We ran DD-PBE0 on HSE06 geometries on N_O-Zn_i in wurtzite zinc monoxide (P6_3mc) (charge +2, spin 1/2, about C1 symmetry, nucleus: Zn with 3 O at 1.88 to 2.04 Å, 1 N at 2.04 Å and 1 Zn at 2.51 Å, 2.04 Å from the atom with the most spin) (remark: the isotropic part lacks core polarization) and found that its isotropic part of the zinc-67 hyperfine coupling is -16.0 MHz and its ⁶⁷Zn anisotropic hyperfine constant b (A∥ = a + 2b) is 2.16 MHz. When Hf_In-V_In in indium gallium zinc oxide (P2/m) (Ga and Zn ordered in rows, charge -1, spin 1/2, on the In site with 6 O at a mean 2.19 Å and the In site with 6 O at a mean 2.19 Å, about C1 symmetry, nucleus: Zn with 5 O at 1.97 to 2.20 Å, 2.02 Å from the atom with the most spin) is calculated with r2SCAN on HSE06 geometries (remark: the isotropic part lacks core polarization), the isotropic part of the zinc-67 hyperfine coupling is -26.7 MHz and the ⁶⁷Zn anisotropic hyperfine constant b (A∥ = a + 2b) is 4.05 MHz. When Zn_Si-H_i in diamond cubic elemental silicon (charge 0, spin 1/2, about C1 symmetry, nucleus: Zn with 1 H at 1.75 Å and 3 Si at 2.33 to 2.39 Å, part of the defect, 2.39 Å from the atom with the most spin) is calculated with r2SCAN on HSE06 geometries (remark: probably depends on the cell's size; the isotropic part lacks core polarization), the isotropic part of the zinc-67 hyperfine coupling is -15.1 MHz and the ⁶⁷Zn anisotropic hyperfine constant b (A∥ = a + 2b) is 8.78 MHz. When a Zn_Si center in sinoite (disilicon dinitride oxide) (charge -1, spin 1/2, about C1 symmetry, nucleus: Zn with 1 O at 1.85 Å and 3 N at 1.91 to 2.03 Å, part of the defect, 2.03 Å from the atom with the most spin) is calculated with r2SCAN on HSE06 geometries (remark: the isotropic part lacks core polarization), the isotropic part of the zinc-67 hyperfine coupling is -17.3 MHz and the ⁶⁷Zn anisotropic hyperfine constant b (A∥ = a + 2b) is -5.14 MHz.